{"compound": "trigonal Mo₃SnS₇Te", "space_group": "No. 156", "system": "-0.5% uniaxial strain along [1-100]", "method": "OFR2", "electronic DOS in a window of about ±0.4 eV centered on the Fermi energy [states/eV per atom]": 0.086}
{"compound": "orthorhombic P₂SSe₂", "space_group": "No. 71", "method": "r2SCAN", "remark": "doubtful", "electronic DOS in a window of about ±0.4 eV centered on the Fermi energy [states/eV per atom]": 0.310}
{"compound": "cubic Mg₄ZnCd₃Al₄", "space_group": "No. 215", "method": "r2SCAN+SOC", "electronic DOS in a window of about ±0.4 eV centered on the Fermi energy [states/eV per atom]": 0.345}
{"compound": "tetragonal TaAu", "space_group": "No. 129", "system": "4 + 4 superlattice", "method": "WC", "electronic DOS in a window of about ±0.4 eV centered on the Fermi energy [states/eV per atom]": 0.599}
{"compound": "trigonal TiMo₃S₅Se₃", "space_group": "No. 156", "system": "on the lattice of TiSn3S5Se3", "method": "rVV10", "remark": "doubtful", "electronic DOS in a window of about ±0.4 eV centered on the Fermi energy [states/eV per atom]": 0.783, "spin polarisation in the vicinity of the Fermi level [%]": 35.94}
{"compound": "Ca2Os2Ge2C", "space_group": "C2/m", "method": "PBEsol", "electronic DOS in a window of about ±0.4 eV centered on the Fermi energy [states/eV per atom]": 0.360}
{"compound": "TaWCoRu5", "space_group": "Immm", "method": "PBEsol", "electronic DOS in a window of about ±0.4 eV centered on the Fermi energy [states/eV per atom]": 0.974, "Hill-averaged shear modulus G_H [GPa]": 156.0, "Young's modulus E in the Hill approximation [GPa]": 401.9, "max. Γ phonon freq. (computed cell) [cm⁻¹]": 261.9, "energy of mixing ΔE_mix (reference states: Ta₂CoRu₅ and W₂CoRu₅, both in space group I4/mmm) [meV atom⁻¹]": -3.003, "Voigt-Reuss-Hill Poisson ratio ν_VRH": 0.288}
{"compound": "cubic Pt₄Mg₃In₅", "space_group": "No. 215", "method": "r2SCAN", "electronic DOS in a window of about ±0.4 eV centered on the Fermi energy [states/eV per atom]": 0.431}
{"compound": "Pt2CuAg5", "space_group": "I4/mmm", "method": "HSE12", "electronic DOS in a window of about ±0.4 eV centered on the Fermi energy [states/eV per atom]": 0.207, "energy of mixing ΔE_mix (reference states: PtCu₃ and PtAg₃, both in space group Pm-3m) [meV atom⁻¹]": 35.11}
{"compound": "monoclinic HfZrV₁₀", "space_group": "No. 12", "method": "optB88-vdW", "electronic DOS in a window of about ±0.4 eV centered on the Fermi energy [states/eV per atom]": 1.644}
{"compound": "orthorhombic Nb₄Mo₃Pt", "space_group": "No. 47", "method": "r2SCAN+D3(BJ)-ATM", "electronic DOS in a window of about ±0.4 eV centered on the Fermi energy [states/eV per atom]": 0.674}
{"compound": "cubic Ba₃MgGe₂", "space_group": "No. 224", "method": "r2SCAN", "electronic DOS in a window of about ±0.4 eV centered on the Fermi energy [states/eV per atom]": 0.583}